When CaH10Rb2Si2Zn2 (#2) is calculated with r2SCAN, the magnetic moment is 0.0 μB per atom.
When SiHSF (Pm) is calculated with r²SCAN+rVV10, the magnetic moment is 0.0 μB per atom.
We ran PBEsol on Al2BCa2Ru2 (#139) and found that its magnetic moment is 0.0 μB per atom.
When Mg4S5Zr (#194) is calculated with r2SCAN, the magnetic moment is 0.0 μB per atom.